Crystal; Symmetry; measured; Method; Result
LaYS3 (lanthanum yttrium sulfide); P21/m; -; r2SCAN meta-GGA; "lanthanum 5d occupation number per atom 1.7; lanthanum 4f occupation number per atom 0.2; DOS-weighted average of E − E_VBM over occupied La 4f states -1.67 eV; yttrium 4d occupation number per atom 1.7; sulfur 3p occupation number per atom 4.7; DOS-weighted average of E − E_VBM over occupied S 3p states -2.09 eV"
V3RhO9; C2/c; -; r2SCAN meta-GGA; "shear modulus 27.9 GPa; elastic modulus (E) 69.5 GPa; Poisson's ratio ν 0.25; density 3.39 g/cm³; bulk modulus B 43.4 GPa; universal elastic anisotropy index 0.79"
Cs5(AsO4)F2; Amm2; -; r2SCAN+rVV10; "c-axis electron effective mass 0.51 mₑ; electron effective mass m_e* along the b direction 0.54 mₑ; electron m* (∥ a) 0.55 mₑ"
ThCeSr2P4; P2/m; -; r2SCAN+rVV10; "DOS effective mass m_d* of the conduction band 11 mₑ; effective density of states in the conduction band at room temperature 8.6e+20 per cm³; E_CB2 − E_CB1 0.01 eV; m_h 0.87 mₑ; hole density-of-states effective mass 1.3 mₑ; effective valence band density of states (300 K) 3.9e+19 per cm³"
C2H8Cl6CuNZr; P21/c; -; r2SCAN+rVV10; "shear modulus 7.6 GPa; elastic modulus (E) 19.9 GPa; Poisson's ratio ν 0.30; density 2.46 g/cm³; bulk modulus B 16.1 GPa; universal elastic anisotropy index 1.2"
Sc4Pd3Ag; P4/mmm; -; r2SCAN meta-GGA; DOS(E_F) 0.60 per eV per atom
Ni3AgSb8; R-3; -; r2SCAN meta-GGA; cell volume per atom 21.7 Å³/atom
Al2PdRu; P4/mmm; -; r2SCAN meta-GGA; "reflectance at 450 nm 39 %; reflectance at 550 nm 48 %; reflectance at 633 nm 51 %; reflectance at 650 nm 51 %"
ErAl3; Pm-3m; density 5.498 g/cm³ (X-ray density); r2SCAN meta-GGA; "shear modulus 73.0 GPa; elastic modulus (E) 171 GPa; Poisson's ratio ν 0.17; density 5.54 g/cm³; bulk modulus B 86.2 GPa; universal elastic anisotropy index 0.00"
WFe2O6; Pnnm; -; r2SCAN+U; "largest local spin moment inside an integration sphere 3.92 μ_B; E(best non-AM order) − E(best AM order) -12 meV per magnetic atom"
InAg2Cs3F9; P-3m1; -; r2SCAN meta-GGA; net spin moment 0.07 μB/atom
AgTaO7Se2; Cmcm; -; r2SCAN + spin-orbit coupling; "energy separation of the spin-split valence bands 0.00 meV; linear-in-k valence-band spin-splitting parameter 0.00 eV Å; magnitude of the conduction-band spin splitting 0.00 meV; SOC-induced spin-splitting parameter α (conduction band) 0.00 eV Å"
AlNiZnO4; C2/c; -; r2SCAN+U; "DOS effective mass m_d* of the conduction band 1.7 mₑ; effective density of states in the conduction band at room temperature 5.5e+19 per cm³; energy difference from the first conduction band to the next with the same spin 1.53 eV; m_h 1.9 mₑ; hole density-of-states effective mass 2.3 mₑ; effective valence band density of states (300 K) 8.6e+19 per cm³"
V7Ge; Pm-3; -; r2SCAN meta-GGA; "absorptive part of the interband relative permittivity at 0.5 eV 117; absorptive part of the interband relative permittivity at 0.75 eV 97; absorptive part of the interband relative permittivity at 1 eV 73; absorptive part of the interband relative permittivity at 1.25 eV 48; absorptive part of the interband relative permittivity at 1.5 eV 34; absorptive part of the interband relative permittivity at 2 eV 31"
Ta3Nb3Sb2; Pmm2; -; r2SCAN meta-GGA; "optical dielectric constant (real part, 633 nm) 6.3; imaginary dielectric function ε_2(633 nm) 25"
Pt3Y2P; Fmmm; -; r2SCAN meta-GGA; "DOS at E_F with SOC 0.27 per eV per atom; cohesive energy E_c including the spin-orbit interaction 5.77 eV atom⁻¹"
Rh2ZnSn; P4/mmm; -; r2SCAN meta-GGA; "plasma energy 4.55 eV; Fermi velocity v_F (rms) 6.25 ×10⁵ m/s; resistivity–mean free path product (ρλ) 16.6 ×10⁻¹⁶ Ω m²; plasma frequency along the direction where it is lowest 3.99 eV; maximum plasma energy ħω_p 5.51 eV; resistivity × MFP along the best axis 11.1 ×10⁻¹⁶ Ω m²"
Cs2AgRhBr6; Fm-3m; -; HSE06 hybrid DFT; theoretical VBM–CBM gap 1.54 eV
Np2YRb3Te6; C2/m; -; r2SCAN+rVV10; "electron effective mass m_e* along the b direction 0.47 mₑ; electron m* (∥ a) 0.56 mₑ; electron effective mass perpendicular to the ab plane 0.78 mₑ"
ReLuRa2O6; Fm-3m; -; r2SCAN meta-GGA; DOS at E_F with SOC 0.34 per eV per atom
C16H18ClN3O; P-1; -; r2SCAN+rVV10; "hull distance 198 meV/atom; atomisation energy per atom 4.84 eV atom⁻¹; density 1.43 g/cm³"
Fe2Nb2Y; I4/mmm; -; r2SCAN meta-GGA; "mean Bader charge on yttrium atoms 1.63 e; mean Bader charge on niobium atoms 0.45 e; mean Bader charge on iron atoms -1.26 e"
Sc5Mg4Au; P4/mmm; -; r2SCAN meta-GGA; "magnetisation μ_0M 0.015 T; P(E_F) -1 %"
BiCdFeO4; Cmcm; -; r2SCAN+U; net spin moment 0.00 μB/atom